the reaction Al(Me-amd)Cl* → Al(Me-amd)* + Cl* on Al/Ru-terminated RuAl(110), Me-amd: N,N'-dimethylacetamidinate by r²SCAN+rVV10//rev-vdW-DF2 (remark: this method puts whole depositions too far uphill; the slab's lower magnetic state isn't used) → energy of reaction with all species adsorbed separately 0.11 eV
monoclinic HfO2(-111) with hydroxyl coverages of 2.3 OH/nm² (terminal) and 2.3 OH/nm² (bridging), reaction O-Hf(NMe2)3* + OH → O-Hf(NMe2)2(OH)* + NMe2 (ligand's substitution by a radical; following O-H* + Hf(NMe2)4 → O-Hf(NMe2)3* + HNMe2; the grafted Hf is bonded to two O of the surface), 1.31 nm² supercell by r²SCAN+rVV10 (remark: not checked against measurements) → net reaction energy including product desorption, from separated reactants to separated products -1.89 eV
elementary step Al(CH2CHCH2)I2* + * → Al(CH2CHCH2)I* + I* on NiAl(100) with Al termination by optB88-vdW//rev-vdW-DF2 (remark: this method puts whole depositions too far uphill) → energy of reaction with all species adsorbed separately -0.15 eV
Si0.5Ge0.5(100)-(2×1), with one F on each dimer atom, etch step (*Ge)2(*GeF)SiF → the surface without it + SiF2(g) (SiF2 leaving, with its neighbour's F), at a site where one Si atom starts bonded to F at 1.59, Ge at 2.38, Ge at 2.39, Ge at 2.46 Å, 1.22 nm² cell by rev-vdW-DF2//r²SCAN+rVV10 (remark: r2SCAN+rVV10 missed its lab check on desorption; for the first to leave a perfect terrace; one random arrangement of the alloy) → overall reaction energy to the desorbed products 2.05 eV
the reaction Al(CH3)Cl2* → AlCl2* + CH3* on Al/Cu-terminated η2-CuAl(001) (axes b < c < a) by r²SCAN+rVV10//rev-vdW-DF2 (remark: this method puts whole depositions too far uphill) → energy of reaction with all species adsorbed separately 0.41 eV
reaction Al(CH3)2(Cp)* → Al(CH3)(Cp)* + CH3* on Al-terminated D023-ZrAl3(110) by RPBE//rev-vdW-DF2 (remark: this method puts whole depositions too far uphill) → energy of reaction with all species adsorbed separately -0.28 eV
Langmuir–Hinshelwood step SiH4* + F* → SiH3* + HF* on the (111) surface of Rh precovered with 11.9 F per nm², supercell area of 1.01 nm² by r²SCAN+rVV10//rev-vdW-DF2 (remark: not checked against measurements; it may split as it lands; an adsorbed state may be short-lived; the slab's lower magnetic state isn't used) → energy of reaction with all species adsorbed separately -1.66 eV
Mo(acac)2(ad) → Mo(acac)(ad) + acac(ad) on the (111) face of molybdenum, acac: acetylacetonate by RPBE//rev-vdW-DF2 (remark: this method puts whole depositions too far uphill) → energy of reaction with all species adsorbed separately -0.19 eV
clean AlN(000-1)-(2×2) with Al adatoms, reaction HCl(g) → Cl* + H* (dissociative adsorption; Cl goes to the Al adatom and H to the N rest atom) at an adatom and the nearest rest atom (bare Al and bare N), 1.00 nm² supercell by HSE06-D3(BJ)//r²SCAN+rVV10 (remark: not checked against measurements) → energy change on going from the separated reactants to the product -4.39 eV
hydrogenated amorphous silicon, with 10% H (modelled as H12Si108), reaction Si-H + H2S → Si-SH + H2 of one molecule with one Si-H bond, lowest found in a search over such bonds by rev-vdW-DF2 on r²SCAN+rVV10 geometries (remark: the same calculation in r2SCAN+rVV10 missed its lab check on reaction energies; a learned potential made the glass; some cells of the glass have a lower form) → net reaction energy (zero at infinitely separated molecule and glass, byproduct evolved as free gas, exothermic negative) -0.72 eV
CCOH* → CCO* + H* on Ir(100) by optB88-vdW//rev-vdW-DF2 (remark: not checked against measurements) → energy of reaction with all species adsorbed separately -0.46 eV
bare TiN(100) facet, reaction SiH3(NSi2H6) → SiH3* + NSi2H6* (dissociative adsorption), 1.16 nm² supercell by r²SCAN+rVV10 (remark: not checked against measurements; its electronic state is in doubt) → ΔE_rxn from the separated reactants to the product, at the most favourable site found -1.86 eV
reaction Ni(tmeda)Cl* + AlH3Cl* → NiH(tmeda)Cl* + AlH2Cl* on Al-terminated Ni2Al3(10-11), tmeda: tetramethylethylenediamine by optB88-vdW//rev-vdW-DF2 (remark: this method puts whole depositions too far uphill) → energy of reaction with all species adsorbed separately -0.11 eV
otherwise adsorbate-free GaAs(110) surface, reaction CH3* → CH2* + H* (decomposition of an adsorbed fragment; the group's H moves to a surface Ga atom that is two bonds from its site, and its C atom bonds to a surface As atom that is bonded to its site) at two bonded surface atoms (Ga-CH3 and As-H), 1.35 nm² supercell by r²SCAN+rVV10 (remark: not checked against measurements) → E_rxn 1.27 eV
otherwise adsorbate-free AlSb(110) surface, reaction C2H5* + H* → C2H6(g) (recombinative desorption) at two bonded surface atoms (Al-C2H5 and Sb-H), 1.61 nm² supercell by ωB97M-V//r²SCAN+rVV10 (remark: not checked against measurements) → reaction energy ΔEr to the isolated products -0.01 eV, ΔEr to the adsorbed product state, prior to desorption -0.35 eV, desorption energy E_des (gaseous product) 0.34 eV
the reaction HfCp2* → Hf(Cp)* + (Cp)* on Hf/N-terminated HfN(100) by r²SCAN+rVV10//rev-vdW-DF2 (remark: this method puts whole depositions too far uphill) → energy of reaction with all species adsorbed separately 0.14 eV
the reaction Mo(HN(CH3)2)(N(CH3)2)2(NH2)* → Mo(N(CH3)2)2(NH2)* + HN(CH3)2* on Mo/N-terminated β-Mo2N(001) by RPBE//rev-vdW-DF2 (remark: this method puts whole depositions too far uphill) → energy of reaction with all species adsorbed separately -0.88 eV
the reaction MoI4* + SiH3* → MoI3* + SiH3I* on Mo/Si-terminated tetragonal MoSi2(110) by rev-vdW-DF2 (remark: this method puts whole depositions too far uphill) → energy of reaction with all species adsorbed separately 0.33 eV
otherwise bare AlAs(110) surface, reaction Cl* + H* → HCl(g) (recombinative desorption) at two top atoms that face each other across a trough (Al-Cl and As-H), cell area 1.36 nm² by rev-vdW-DF2//r²SCAN+rVV10 (remark: not checked against measurements) → reaction energy ΔE with the products at infinite separation 1.41 eV
otherwise clean Ge(001)-2×1 with an in-plane strain of +1.5%, reaction GeH3* → GeH2* + H* (decomposition of an adsorbed fragment; the group's H moves to a surface Ge atom that is two bonds from its site, and its Ge atom bonds to a surface Ge atom that is two bonds from its site) at the two atoms of one dimer (Ge-GeH3 and Ge-H), 2.64 nm² supercell by rev-vdW-DF2//r²SCAN+rVV10 (remark: not checked against measurements; a state with two lone dangling bonds may have a lower, spin-polarized form) → E_rxn 0.26 eV
reaction MoCl4* + SiI3* → MoCl3* + SiClI3* on the Si-terminated Mo5Si3(110) surface by rev-vdW-DF2 (remark: this method puts whole depositions too far uphill; a bond is so stretched that an adsorbate may be little more than its pieces) → energy of reaction with all species adsorbed separately -1.03 eV
the reaction Ni(CH2CHCH2)2* → Ni(CH2CHCH2)(CH2CHCH)* + H* on Ni/Si-terminated NiSi(010) (axes b < a < c) by r²SCAN+rVV10//rev-vdW-DF2 (remark: this method puts whole depositions too far uphill) → energy of reaction with all species adsorbed separately -0.04 eV
Si(100)(2×1) with two H atoms per dimer (one on each Si), etch step (*Si)2(*SiH)SiF + HF(g) + H2O(g) → (*Si)(*SiH)SiF2 + *SiH + H2O(g) (HF breaking the Si-Si back bond, with H2O as the proton's relay; doped with As; As in place of a subsurface Si, two bonds from the site), cell area 1.18 nm² by r²SCAN+rVV10 (remark: not checked against measurements; a state is metallic, and so sensitive to the k-mesh; for very heavy doping, and the dopant's effect is uncertain by about 0.1 eV) → reaction energy ΔEr (free reactants → free products) -0.76 eV, energy of the adsorbed products relative to the separated reactants -1.19 eV, desorption energy E_des of the volatile product 0.43 eV
In0.5Ga0.5As (110) surface, no adsorbates, etch step (*As)2(*AsBr)GaBr → the surface without it + GaBr(g) (GaBr leaving; once the site has reacted with 1 Br2), 1.46 nm² supercell by HSE06-D3(BJ)//r²SCAN+rVV10 (remark: not checked against measurements; the alloy is an ordered stand-in) → overall reaction energy to the desorbed products 3.25 eV